Calculated properties

LaSnSbO6 (space group P-31m, no. 162) by MACE-MPA-0 (machine-learned potential) → bulk modulus 104 GPa
Sr$_2$PtAl (space group R3m) by MACE-MPA-0 (machine-learned potential) → bulk modulus 24 GPa
Lu$_2$AlNbO$_7$ (space group Cm) by MACE-MPA-0 (machine-learned potential) → bulk modulus 120 GPa
SnSTe (space group F-43m) by hybrid DFT (HSE06) → bulk modulus 36 GPa
Ru$_3$Al$_2$B$_2$ (space group Cmmm) by DFT (r2SCAN) → bulk modulus 252 GPa
CaAsP$_2$ (space group P-1) by hybrid DFT (HSE06) → bulk modulus 52 GPa
USbSe (space group P4/nmm) by MACE-MPA-0 (machine-learned potential) → bulk modulus 67 GPa
LiBaOH (space group P4/nmm) by MACE-MPA-0 (machine-learned potential) → bulk modulus 52 GPa
ScGaF6 (space group R-3) by DFT (r2SCAN) → bulk modulus 23 GPa
In4MnPd5 (space group P4/mmm) by DFT (r2SCAN) (remark: not the ground state) → bulk modulus 134 GPa
Ta$_2$Au (space group C2/m) by DFT-PBEsol → bulk modulus 204 GPa
ZnTiGa$_2$ (space group P4/mmm), on the lattice of MgTiGa2 by DFT-PBEsol → bulk modulus 76 GPa
Sr$_2$OTe (space group P4/nmm) by DFT (r2SCAN) → bulk modulus 47 GPa
Ag$_6$Cu (space group R-3) by DFT (LDA) → bulk modulus 143 GPa
LaPdO4 (space group P-1, no. 2) by PET-OMat-S (machine-learned potential) → bulk modulus 88 GPa
LaInWO$_6$ (space group P312) by PET-OMat-S (machine-learned potential) → bulk modulus 122 GPa